NiCu3Ag in Cm, No. 8 | SCAN (remark: doubtful: it includes the strain energy of another functional's geometry) | alloy formation enthalpy from the I4/m parent compounds NiCu4 and NiAg4: 64.05 meV/atom